Within PBEsol on r²SCAN+rVV10 geometries, V_O at the 180° (010) domain wall in orthorhombic Pca2_1 HfO2 (with the tetragonal pattern kept and the polar layers in register, charge +1, defect at (0.25, 0.75, 0.25) of the non-polar parent's cell, 3-fold O site, one defect per 53 Å² of wall, wall moving with oxygen staying in its cation tetrahedron) (remark: not checked against measurements) is found to have a barrier for the same area of wall without the defect of 0.234 eV.

tetragonal BaTiO3 with Sn replacing Ti at the 180° domain wall on (100) (with a and b clamped to SrTiO3, charge 0, defect at (0.5, 0.5, 0.5) of the non-polar parent's cell, one defect per 65 Å² of wall, wall moving held flat) was studied in HSE06 on r²SCAN+rVV10 geometries (remark: not checked against measurements; may not be converged with the cell's length), where its barrier for the same area of wall without the defect equals 0.413 eV.

Within HSE06 on r²SCAN+rVV10 geometries, Sc on the Hf sublattice at the 180° domain boundary on (100) in polar orthorhombic HfO2 (Pca2_1, No. 29) (with the tetragonal pattern reversed and the polar layers in register, charge -1, defect at (0, 0, 0) of the non-polar parent's cell, one defect per 51 Å² of wall, wall moving with oxygen crossing the cation plane) (remark: not checked against measurements) is found to have a barrier for the same area of wall without the defect of 0.097 eV.

Al on the Hf sublattice at the 180° domain boundary on (010) in polar orthorhombic Hf0.5Zr0.5O2 (Pca2_1, No. 29) (with the tetragonal pattern reversed and the polar layers in register, which is locally Pbca, cations ordered in planes that alternate along c, at +1% biaxial strain across the polar axis, charge -1, defect at (0, 0, 0) of the non-polar parent's cell, one defect per 53 Å² of wall, wall moving with oxygen crossing the cation plane) was studied in r²SCAN+rVV10 (remark: not checked against measurements), where its barrier for the same area of wall without the defect equals 0.780 eV.

Within r²SCAN+rVV10, an Sc_Al + V_N complex at the (10-10)-plane 180° domain wall in wurtzite AlN (the zigzag inversion boundary IDB*, charge +1, defect at (0.333, 0.667, 0) and (0.333, 0.667, -0.5) of the non-polar parent's cell, one defect per 93 Å² of wall, wall moving held flat) (remark: not checked against measurements) is found to have a barrier for the same area of wall without the defect of 3.109 eV.

Within r²SCAN+rVV10, N on the O sublattice at the 180° domain boundary on (110) in polar orthorhombic HfO2 (Pca2_1, No. 29) (with the tetragonal pattern reversed and the polar layers in register, charge -1, defect at (0.25, 0.75, 0.25) of the non-polar parent's cell, 3-fold O site, one defect per 73 Å² of wall, wall moving with oxygen crossing the cation plane) (remark: not checked against measurements; depends on the cell's width) is found to have a barrier for the same area of wall without the defect of 0.264 eV.

Within r²SCAN on r²SCAN+rVV10 geometries, the O_N–V_Ga complex at the 180° domain wall parallel to (10-10) in wz-GaN (the zigzag inversion boundary IDB*, charge -2, defect at (0.333, 0.667, 0) and (0.333, 0.667, -0.5) of the non-polar parent's cell, one defect per 99 Å² of wall, wall moving held flat) (remark: not checked against measurements) is found to have a barrier for the same area of wall without the defect of 3.418 eV.

Within LDA on r²SCAN+rVV10 geometries, the Mo_Nb defect at the (11-20) 180° domain wall in R3c LiNbO3 (the Y wall, charge +1, defect at (0, 0, 0) of the non-polar parent's rhombohedral cell, one defect per 82 Å² of wall) (remark: not checked against measurements) is found to have a barrier for the same area of wall without the defect of 0.141 eV.